Simulation summary

Al<sub>2</sub>TeO<sub>6</sub> (space group P-31m); r²SCAN; static dielectric constant ε<sub>0</sub> in the Fröhlich polaron model 10.9; mode-averaged longitudinal polar-optical phonon energy 94 meV